Ga3BNAs3(010) (Cm), film 5.5 angstroms in thickness | r²SCAN | electron affinity 4.76 eV
P4N6O(010) (Pnnm), film 6.9 angstroms in thickness | HISS | electron affinity 3.62 eV
LaNiAl4Ge2(10-10) (R-3m), film 5.9 angstroms in thickness | LDA | work function 4.11 eV
BaGeO3 (P212121), (100) surface, 6.8 Å film | HSE12 | computed band gap 5.60 eV
Y2CuAs2(11-20) (P63/mmc), film 6.1 angstroms in thickness | LDA | work function 3.79 eV
MnCu3N (Pm-3m) | optB86b-vdW | density of states within about 0.4 eV of the Fermi level 0.680 states/eV per atom | spin polarisation near the Fermi level -50.14 % | largest spin moment on one atom 3.732 μB
CaCu2O3 (Pmmn), rhodium atom occupying a copper lattice site, 25% Rh doping | LAK | density of states within about 0.4 eV of the Fermi level 0.373 states/eV per atom
MgHf2Rh4Zn (R-3m), neutral rhodium vacancy (next to 4 Hf, 1 Mg and 3 Zn), 32-atom simulation cell, with respect to the elemental phases | MACE-MPA-0 (machine-learned potential) | defect formation energy 2.10 eV
SrHfSb2 (R-3m), (11-20) surface, 8.4 Å film | LDA (remark: doubtful: the gap is so narrow that the bands may be crossed or inverted) | computed band gap 0.13 eV
B19 VPt (Pmma) | TM | density of states within about 0.2 eV of the Fermi level 0.998 states/eV per atom | mean Fermi velocity 3.144 10⁵ m/s
Mg3La3Au2In(10-10) (P-62m), film 19.6 angstroms in thickness | PBEsol | density of states within about 0.2 eV of the Fermi level 0.776 states/eV per atom
TaWN(10-10) (P31m), film 13.5 angstroms in thickness | optB88-vdW (remark: doubtful: it includes the strain energy of another functional's geometry) | surface energy 2.71 J/m²
Mg2Cd3S5(11-20) (R-3m), film 7.5 angstroms in thickness | r²SCAN | ionization potential 5.41 eV
CrFe5Ni6(100) (C2/m), film 12.1 angstroms in thickness | BEEF-vdW (remark: doubtful) | work function 5.16 eV
M-type LuTaO4, chromium atom occupying a lutetium lattice site, site fraction 1/4 | MS-B86bl | net spin moment of the cell 3 μB | largest spin moment on one atom 2.866 μB
LaY2Fe9 (R-3m), neutral iron-on-yttrium antisite, periodic cell with 36 atoms | SCAN+rVV10 | density of states within about 0.4 eV of the Fermi level 0.793 states/eV per atom | spin polarisation near the Fermi level -57.40 % | net spin moment of the cell 62.7 μB | largest spin moment on one atom 3.062 μB
SnSi2Ge3 (C2221) | mBEEF | energy of formation 0.06 eV per atom
β-Nb2C, boron atom occupying a carbon lattice site (site 1 of 2), 4.17% B doping | r²SCAN | lattice constant a 5.438 Å | lattice constant c 4.954 Å | mean distance from the doped site to its 6 nearest neighbours 2.253 Å | change in volume per atom 0.358 %
Pd7CuP2(100) (I4/mmm), film 5.8 angstroms in thickness | r²SCAN+SOC (remark: doubtful) | density of states within about 0.2 eV of the Fermi level 0.368 states/eV per atom
Nb5WC3N3 (P3m1), boron atom occupying a nitrogen lattice site (site 2 of 3), site fraction 1/12 | mBEEF | density of states within about 0.4 eV of the Fermi level 0.433 states/eV per atom
B19 TiPt (Pmma), (110) surface, 8.2 Å film | r²SCAN | mean distance to the nearest neighbour 2.550 Å | distance between the film's outermost nuclei 6.908 Å | shortest distance between two atoms 2.456 Å
YbHg3 (P63/mmc) | r²SCAN | volume 23.7 Å³ per atom
Mg4AgGa5 (P4/mmm) | r²SCAN | lattice constant a 3.013 Å | lattice constant c 19.89 Å | density 5.094 g/cm³ | mean distance to the nearest neighbour 2.902 Å | shortest distance between two atoms 2.851 Å
BiInF6 (R-3) | PET-MAD-S 1.6 (machine-learned potential) (remark: doubtful: it relaxed to a cell whose proportions differ from the given one's by over 8%) | bulk modulus 17 GPa
Al6C3N2 (R-3m), manganese atom occupying an aluminum lattice site (next to 1 C and 3 N), site fraction 1/24 | r²SCAN+rVV10 | substitution energy 2.04 eV
GdPtP(11-20) (P-6m2), film 8.2 angstroms in thickness | PBEsol | work function 3.92 eV
HfIr8(110) (I4/mmm), film 11.6 angstroms in thickness | LDA (remark: doubtful: it includes the strain energy of another functional's geometry) | surface energy 3.56 J/m²
ZnO (R3m), neutral Zn vacancy (site 1 of 4), 32-atom cell, O-rich | MACE-MPA-0 (machine-learned potential) | defect formation energy 1.47 eV
Ti3Pt5 (P4/mmm), (110) surface, 11.7 Å film | MEAM (force field) | surface energy 2.22 J/m²
NbO (Pm-3m), tungsten atom occupying a niobium lattice site, 16.7% W doping | PBEsol+SOC | density of states within about 0.4 eV of the Fermi level 0.489 states/eV per atom
Cs2SrSn2S4 (C2/m), aluminum atom occupying a tin lattice site, site fraction 1/6 | r²SCAN (remark: doubtful) | substitution energy -0.56 eV
Ca2Pt3NiSi4 (P-4m2), neutral silicon vacancy (site 2 of 3), periodic cell with 30 atoms | r²SCAN+SOC | density of states within about 0.4 eV of the Fermi level 0.501 states/eV per atom